Simulation summary

r²SCAN+rVV10 run on Ba2MnScTe5 (barium manganese scandium telluride) (Cmc21, No. 36) finished: root-mean-square displacement of Ba along one axis at 298 K = 0.126 Å, root-mean-square displacement of Mn along one axis at 298 K = 0.142 Å, root-mean-square displacement of Sc along one axis at 298 K = 0.119 Å, root-mean-square displacement of Te along one axis at 298 K = 0.129 Å
r²SCAN run on Sr4Zr3TiO12 (strontium zirconium titanium oxide) (P-1, No. 2) finished: root-mean-square displacement of Sr along one axis at 298 K = 0.092 Å, root-mean-square displacement of Zr along one axis at 298 K = 0.060 Å, root-mean-square displacement of Ti along one axis at 298 K = 0.073 Å, root-mean-square displacement of O along one axis at 298 K = 0.094 Å
r²SCAN run on SrYO(BO3) (Pnma) finished: root-mean-square displacement of Sr along one axis at 298 K = 0.079 Å, root-mean-square displacement of Y along one axis at 298 K = 0.072 Å, root-mean-square displacement of B along one axis at 298 K = 0.077 Å, root-mean-square displacement of O along one axis at 298 K = 0.090 Å
r²SCAN+U run on ErCu3Fe4O12 (erbium copper iron oxide) (Im-3, No. 204) finished: root-mean-square displacement of Er along one axis at 298 K = 0.107 Å, root-mean-square displacement of Cu along one axis at 298 K = 0.061 Å, root-mean-square displacement of Fe along one axis at 298 K = 0.063 Å, root-mean-square displacement of O along one axis at 298 K = 0.076 Å
r²SCAN run on leonardsenite (MgAlF5·2H2O) finished: root-mean-square displacement of Mg along one axis at 298 K = 0.085 Å, root-mean-square displacement of Al along one axis at 298 K = 0.071 Å, root-mean-square displacement of O along one axis at 298 K = 0.129 Å, root-mean-square displacement of H along one axis at 298 K = 0.188 Å, root-mean-square displacement of F along one axis at 298 K = 0.100 Å
r²SCAN run on La3TaO7 (lanthanum tantalum oxide) (P-1, No. 2) finished: root-mean-square displacement of La along one axis at 298 K = 0.070 Å, root-mean-square displacement of Ta along one axis at 298 K = 0.062 Å, root-mean-square displacement of O along one axis at 298 K = 0.088 Å
r²SCAN run on KBS2O8 (P4/ncc, No. 130) finished: root-mean-square displacement of K along one axis at 298 K = 0.137 Å, root-mean-square displacement of B along one axis at 298 K = 0.100 Å, root-mean-square displacement of S along one axis at 298 K = 0.096 Å, root-mean-square displacement of O along one axis at 298 K = 0.118 Å
r²SCAN run on Sr6BiAl(BO3)6 (R-3, No. 148) finished: root-mean-square displacement of Sr along one axis at 298 K = 0.087 Å, root-mean-square displacement of Bi along one axis at 298 K = 0.078 Å, root-mean-square displacement of Al along one axis at 298 K = 0.070 Å, root-mean-square displacement of B along one axis at 298 K = 0.079 Å, root-mean-square displacement of O along one axis at 298 K = 0.095 Å
r²SCAN run on In(SeO3)(OH) (P-1, No. 2) finished: root-mean-square displacement of In along one axis at 298 K = 0.091 Å, root-mean-square displacement of H along one axis at 298 K = 0.212 Å, root-mean-square displacement of Se along one axis at 298 K = 0.094 Å, root-mean-square displacement of O along one axis at 298 K = 0.119 Å
r²SCAN run on caesium dithionate (P63mc, No. 186) finished: root-mean-square displacement of Cs along one axis at 298 K = 0.175 Å, root-mean-square displacement of S along one axis at 298 K = 0.154 Å, root-mean-square displacement of O along one axis at 298 K = 0.191 Å
r²SCAN+U run on LuV2O6 (lutetium vanadium oxide) (P-1, No. 2) finished: root-mean-square displacement of Lu along one axis at 298 K = 0.071 Å, root-mean-square displacement of V along one axis at 298 K = 0.063 Å, root-mean-square displacement of O along one axis at 298 K = 0.084 Å
r²SCAN+rVV10 run on Rb4SiTe4 (P42/nmc, No. 137) finished: root-mean-square displacement of Rb along one axis at 298 K = 0.183 Å, root-mean-square displacement of Si along one axis at 298 K = 0.140 Å, root-mean-square displacement of Te along one axis at 298 K = 0.167 Å
r²SCAN+rVV10 run on NH4(HF)3F (R3c, No. 161) finished: root-mean-square displacement of N along one axis at 298 K = 0.175 Å, root-mean-square displacement of H along one axis at 298 K = 0.225 Å, root-mean-square displacement of F along one axis at 298 K = 0.230 Å
r²SCAN run on SmBi2O4Br (P4/mmm, No. 123) finished: root-mean-square displacement of Sm along one axis at 298 K = 0.077 Å, root-mean-square displacement of Bi along one axis at 298 K = 0.077 Å, root-mean-square displacement of O along one axis at 298 K = 0.086 Å, root-mean-square displacement of Br along one axis at 298 K = 0.125 Å
r²SCAN+U run on Sr6MnIn(BO3)6 (P-1, No. 2) finished: root-mean-square displacement of Sr along one axis at 298 K = 0.083 Å, root-mean-square displacement of Mn along one axis at 298 K = 0.067 Å, root-mean-square displacement of In along one axis at 298 K = 0.069 Å, root-mean-square displacement of B along one axis at 298 K = 0.076 Å, root-mean-square displacement of O along one axis at 298 K = 0.090 Å
r²SCAN+rVV10 run on Sr3SnN (strontium tin nitride) (Pm-3m, No. 221) finished: root-mean-square displacement of Sr along one axis at 298 K = 0.109 Å, root-mean-square displacement of Sn along one axis at 298 K = 0.114 Å, root-mean-square displacement of N along one axis at 298 K = 0.095 Å